Task: estimate the DFT-r2SCAN result for Ru-doped Cu(111)/bcc Ta(110) coincidence interface (energetically most stable site, one solute per 0.78 nm², matched 14:10 in surface cells, 10.2° rotated, Ta at 3.1% and -2.7% strain) (remark: an idealized interface, with no sites tried inside the Ta).
Answer: shortest Ru-Ta distance from the solute 2.49 Å, shortest Ru-Cu distance from the solute 2.55 Å, Bader charge of the Ru solute -0.70 e and Voronoi volume of the Ru solute 13.5 Å³